Simulation summary

r2SCAN meta-GGA gives a P(Ge) center in alpha-quartz germanium dioxide in P3_121 (charge +1, C2 symmetry, local vibrational mode: the 9th highest of 9, in a phonon gap) a fraction of the mode's kinetic energy on a nearby Ge atom (smaller contribution of 2 such atoms) of 0.07. PBEsol on r²SCAN geometries predicts that a Fe(i) center in molybdenum disilicide in I4/mmm (remark: not checked against measurements; may not be converged with the cell's size) has a Fe defect formation energy (reference: elemental bulk Fe) of 3.36 eV. rev-vdW-DF2//r²SCAN+rVV10 predicts that the reaction Al(acnac)2* + F* + Hacnac(g) → Al(acnac)3* + HF(g) (acnac = 4-iminopent-2-en-2-olate) at a top Al atom (originally bonded to 3 O and 3 F) on F-terminated α-Al2O3(0001) (15.3 F/nm²) (1.37 nm² cell) (remark: not checked against measurements; a state may be metastable; crowded by its periodic images) has a reaction energy ΔE for taking up the ligand of 0.91 eV. LDA on r²SCAN+rVV10 geometries predicts that the 4-cation-layer free-standing (110) slab of α-PbO2-structured TiO2 (Pbcn) (indexed on a 4.5 × 5.5 × 4.9 Å cell, with 2 HF taken up on each face per 35 Å² cell) (remark: not checked against measurements) has a specific surface energy (mean of both faces, relative to the crystal and free HF at 0 K) of -0.58 J/m² and a reaction energy per HF taken up by the bare film (negative if exothermic) of -1.920 eV.